compound  space group  system  functional  remark  result
interstitial oxygen in amorphous indium gallium zinc oxide (In:Ga:Zn = 2:1:2)  -  site-averaged value  DD-PBE0  a learned potential made the glass; not checked against measurements, and a related check on crystals missed  charge-state transition level (0/2-) under the CBM 1.10 eV; charge-state transition level (0/2-) referenced to the VBM 2.05 eV
gaseous Co(SiH3)(CO)3  -  name: tricarbonyl(silyl)cobalt  B2GP-PLYP-D3(BJ)//ωB97X-D3(BJ)  not checked against measurements; the double hybrid and the other functionals disagree; spin-contaminated  IP_vert 9.61 eV; adiabatic ionisation energy 9.20 eV; vertical first electron affinity -0.78 eV; electron affinity (adiabatic) 0.61 eV; VDE (anion) 1.45 eV
free-standing (101) slab of polar orthorhombic (Pca21) ZrO<sub>2</sub> with 8 cation layers  -  polar axis c, with 1 × (3 O replaced by 2 N) on each face per 37 Å² cell, faces named by its polarization as cut  r2SCAN+rVV10  not checked against measurements; the film left that phase as it relaxed, and what it became depends on the search  average metal–nitrogen bond distance for N bonded to 3 cations at the positively poled surface 2.14 Å; average Bader charge of 3-fold coordinated N on the positive polar surface -1.77 e; average metal–oxygen bond distance for O bonded to 3 cations at the positively poled surface 2.12 Å; average Bader charge of 3-fold coordinated O on the positive polar surface -1.32 e
formation of Hhfac* and CH<sub>3</sub>CH<sub>2</sub>O* from hfac* and CH<sub>3</sub>CH<sub>2</sub>OH* on Ir(111)  -  Hhfac: hexafluoroacetylacetone (enol), hfac: hexafluoroacetylacetonate  rev-vdW-DF2  this method missed its lab check; a lower minimum lies just before the saddle; the top lies below the separated reactants or products  ΔE‡ from the separately adsorbed reactants -0.01 eV
Pd single atom + V_Se(top) + V_Se(bottom), same column, in free-standing 1H-MoSe<sub>2</sub> monolayer  -  -  HSE06+rVV10 on r2SCAN+rVV10 geometries  not checked against measurements  energy barrier for passing through the monolayer from the landing site 2.55 eV
CHCOH/Rh(111)  -  -  r2SCAN+rVV10//rev-vdW-DF2  the same calculation in rev-vdW-DF2 missed its lab check on binding energies; the slab's lower magnetic state isn't used  G<sub>ads</sub> (harmonic), 10 Pa, 200 °C -2.44 eV; G<sub>ads</sub> (harmonic), 10 Pa, 300 °C -2.17 eV; G<sub>ads</sub> (harmonic), 10 Pa, 400 °C -1.89 eV
Si(100)-(2×1), with one H on each dimer atom  -  etch step H(g) → H (on the site's own Si), with the surface's Ge-Si (the named bond) parted (the first reaction of H• near the Si-Ge back bond of (*Ge)(*Si)(*SiH)SiH; Ge in place of one of the site's Si neighbours), 1.18 nm² cell  r2SCAN+rVV10  -  ZPE correction to the reaction energy (separated reactants → product) 0.20 eV
Ta(CH<sub>3</sub>)<sub>3</sub>Cl<sub>2</sub>(ads) → Ta(CH<sub>3</sub>)<sub>2</sub>Cl<sub>2</sub>(ads) + CH<sub>3</sub>(ads) on Al<sub>3</sub>Ta(110) with Al termination  -  -  optB88-vdW//rev-vdW-DF2  this method puts whole depositions too far uphill; an adsorbed state has a lower form, perhaps behind a barrier  ΔE<sub>rxn</sub> (species adsorbed separately) -1.75 eV
orthorhombic HfSi (100) surface  Pnma  outer planes as cut: Hf/Hf/Si/Si at depths of 0.0/1.0/1.9/2.5 Å, axes: 6.9 × 3.8 × 5.2 Å  RPBE//rev-vdW-DF2  not checked against measurements  work function 3.6 eV
InGaZnO<sub>4</sub> (space group R3m) doped with 3.1×10²¹ cm⁻³ Sn on 25% of the Ga sites  -  gallium and zinc occupying different crystal layers, neutral dopant superlattice, r2SCAN cell parameters of the undoped host, SOC excluded  HSE06 on r2SCAN geometries  this method missed its lab check  Burstein–Moss shift of the undoped host at the same electron concentration in the rigid-band approximation 2.012 eV; optical mass m<sub>opt</sub> of the unperturbed host bands filled to the same electron concentration 0.637 m_e; unscreened Drude plasma frequency of the pure host with equivalent rigid-band electron doping 2.58 eV
wurtzite Al<sub>0.75</sub>Sc<sub>0.25</sub>N with germanium substituted on 6.25% of cation sites and a compensating cation-vacancy concentration of 2.08% of cation sites  -  zero stress, single Al<sub>32</sub>Sc<sub>12</sub>Ge<sub>3</sub>N<sub>48</sub> SQS, lowest-energy unconstrained switching path found, 48 f.u. reversed  DFT-r2SCAN  not checked against measurements  ΔE<sub>sw</sub> (switching barrier) 72.3 meV per formula unit
amorphous Si3N4 with 4.3 NH2 and 4.3 NH per nm²  -  etch step (*N)3Si(NH2) + HF(g) + HF(g) → (*N)2SiF(NH2) + *NH + HF(g) (HF breaking the Si-N back bond, with a second HF as the proton's relay), site with one Si atom initially bonded to four N atoms (1.73, 1.73, 1.79, 1.79 Å), 1.16 nm² surface cell  RPBE//r2SCAN+rVV10  r2SCAN+rVV10 missed its lab check on barriers; a higher saddle may lie on the way; its edge-sharing tetrahedra may be unusually reactive; one patch of a glass that a learned potential made; one site of one small amorphous model; the saddle may be that of another motion; the surface is metastable, as it has a lower form  intrinsic activation energy (relative to the adsorbed reactant) 0.72 eV; E<sub>TS</sub> relative to the separated reactants -0.39 eV; reverse activation barrier relative to the adsorbed products 1.55 eV; overall barrier height with desorption, max(E<sub>j</sub> − E<sub>i</sub>) for state j after state i 0.93 eV
two H sitting in one O vacancy of amorphous In-Zn oxide having In:Zn = 1:5  -  site-averaged value  HSE06 (relaxed in HSE06)  a learned potential made the glass; not checked against measurements; in r2SCAN it would probably ionise first at some sites; a larger cell would probably lower r2SCAN's barrier at most sites  minimum elementary-step reaction barrier from two metal-coordinated H to H<sub>2</sub> (defect charge 0) 1.40 eV
surface Hf vacancy on Hf/Si-terminated Hf<sub>2</sub>Si(101) (CuAl<sub>2</sub> structure)  -  ideal surface with the energetically preferred termination  r2SCAN + transition-state theory with r2SCAN vibrations  this method missed its lab check on pure metals' adatoms; may include the magnetism of the slab's underside; uses lower magnetic states in which it wasn't relaxed; this ideal face wouldn't be stable in equilibrium; the path runs obliquely to this direction  log₁₀(D<sub>⊥</sub> / cm² s⁻¹) of the defect at 300 °C, perpendicular to [-1-11] -24.0; common logarithm of the surface mass-transport product δD (cm³/s) across [-1-11] in stoichiometric material at 100 °C -51.4; common logarithm of the surface mass-transport product δD (cm³/s) across [-1-11] in stoichiometric material at 300 °C -36.8; common logarithm of the surface mass-transport product δD (cm³/s) across [-1-11] in stoichiometric material at 400 °C -32.7
the reaction CH2C(O)CHCCHC* + O* → CHC(O)CHCCHC* + OH* on Ru(0001)  -  -  rev-vdW-DF2  this method missed its lab check  ΔE‡ from the separately adsorbed reactants 1.93 eV
anatase TiO2 with 3 Hf for Ti in 8 formula units  -  one quasi-random cell, stress-free, space group P2, the ideal anatase cell's axes a ≤ b, single domain at 0 K and fixed strain  r2SCAN+rVV10 with PBEsol's Born charges and ε∞  this method missed its lab check; a very soft mode makes the permittivity uncertain along one axis  smallest eigenvalue of the static dielectric tensor 21.6; principal static dielectric constant ε<sub>2</sub> (ε<sub>1</sub> ≤ ε<sub>2</sub> ≤ ε<sub>3</sub>) 100; static relative permittivity ε<sub>r</sub> (maximum principal value) 159